Simulation summary

Q: What does PET-MAD-S 1.6 (machine-learned potential) give for ordered Mg0.5Zn0.5O (I41/amd) (-2.4% strain along the [001] axis, no transverse cell relaxation)?
A: The strain energy per atom is 4.740 meV/atom and the uniaxial stress (tension positive) is -7.004 GPa.

Q: What does TASK give for rock-salt ZnO (Fm-3m) (+1% uniaxial strain along [001])?
A: The calculated bandgap energy is 2.33 eV.
As measured, unstrained ZnO (P63mc) has a band gap of 3.2 eV (300 K).

Q: What does PET-MAD-S 1.6 (machine-learned potential) give for TiNbSb (I4/mmm) (remark: without LO-TO splitting)?
A: The top zone-centre optical mode is 236 cm^-1.

Task: estimate the PBEsol result for strontium chromate(VI) (SrCrO4) (I41/amd).
Answer: elastic constant C33 177.5 GPa, elastic constant C44 24.42 GPa, Poisson's ratio (Voigt–Reuss–Hill average) 0.355, polycrystalline longitudinal elastic wave velocity vl 5.060 km/s, S-wave velocity of the polycrystalline material 2.396 km/s and Debye temperature derived from elastic moduli 323.4 K

Q: What does r²SCAN+D3(BJ) give for MgScAlO4 (Imma)?
A: The calculated minimum vertical band gap is 4.878 eV.

Q: What does PBEsol give for MnV2S4 (P-1) (at the lattice parameters of MnCr2S4)?
A: The DOS within ~0.4 eV of EF is 0.656 states/eV per atom and the highest spin moment of any atom is 3.465 μ_B.

Q: What does PBEsol give for monoclinic RbCN (Cc)?
A: The volume per atom is 26.0 Å3/atom.

Task: estimate the HSE06 result for CrPt3 (Pm-3m) (at the lattice parameters of CrAu3).
Answer: magnetization M 0.69 μB per atom
Experimentally, unstrained CrPt3 (Cu3Au type, Pm-3m) has a saturation moment per atom of 0.545 μB (0 K, ordered state).

Q: What does OFR2 give for Sr2Al3Ge (R-3m)?
A: The DOS within ~0.2 eV of EF is 0.422 states/eV per atom.

Task: estimate the r2SCAN result for Cs2AgTlCl5F (I4mm).
Answer: formation energy -1.61 eV/atom

Task: estimate the HSE06 result for HfPtNiZn (F-43m).
Answer: DOS within ~0.2 eV of EF 0.449 states/eV per atom and ⟨vF⟩ 6.537 10⁵ m/s

Task: estimate the r2SCAN result for Zn4InGaO7 (P63/mmc) (under uniaxial strain of +1% in the [1-100] direction) (remark: without LO-TO splitting).
Answer: top zone-centre optical mode 637 cm^-1

Task: estimate the r²SCAN-L result for WNb2VC4 (Pmm2) (remark: doubtful: it includes the strain energy of another functional's geometry).
Answer: formation energy -0.19 eV/atom

Q: What does HSE06 give for Si3C (P-3m1)?
A: The calculated bandgap energy is 0.00 eV.

Q: What does PBEsol give for MnGaSi (I4/mmm)?
A: The B0 is 151 GPa.

Task: estimate the PET-OMat-S (machine-learned potential) result for Na2AcYTe2S2 (P2/m).
Answer: Debye temperature derived from elastic moduli 215.2 K

Task: estimate the MACE-MPA-0 (machine-learned potential) result for ordered Mg0.5Zn0.5SnO3 (R3) (remark: without LO-TO splitting).
Answer: top zone-centre optical mode 596 cm^-1

Q: What does r2SCAN give for delafossite YCuO2 (R-3m) ((11-20)-plane biaxial strain: -1%)?
A: The ε⊥ (normal to the (11-20) plane) is 0.871 %.

Q: What does SevenNet-l3i5 (machine-learned potential) give for Tl2FBr (R-3m)?
A: The B0 is 20 GPa.

Task: estimate the LDA result for Sr2CuO2Cl (R-3m).
Answer: elastic constant C33 93.70 GPa, elastic constant C44 18.26 GPa, Poisson's ratio (Voigt–Reuss–Hill average) 0.352, polycrystalline longitudinal elastic wave velocity vl 4.635 km/s, S-wave velocity of the polycrystalline material 2.214 km/s and Debye temperature derived from elastic moduli 273.6 K

Task: estimate the rVV10 result for ZrSSe (R-3m).
Answer: volume per atom 24.9 Å3/atom

Q: What does HSE06 give for VCo (Pm-3m)?
A: The formation energy is -0.30 eV/atom.

Q: What does PBEsol give for BaSrCa2Bi2O (I4mm)?
A: The Debye temperature derived from elastic moduli is 225.3 K.

Task: estimate the r2SCAN result for CuBS2 (I-42d) (biaxially strained by +2.25% in the (100) plane, cell otherwise fixed).
Answer: lowest zone-center optical phonon frequency (negative if imaginary) 99.30 cm^-1, average electronic part of the relative permittivity 7.724 and zero-frequency electronic refractive index (directional average) 2.779